At the r2SCAN meta-GGA level, CdCu2SiSeS3 (No. 8) shows a modulus of rigidity (G) of 30 GPa and a Young's modulus of 79 GPa.

According to r2SCAN meta-GGA, Ru8Mo (No. 139) has a modulus of rigidity (G) of 174 GPa and a Young's modulus of 444 GPa.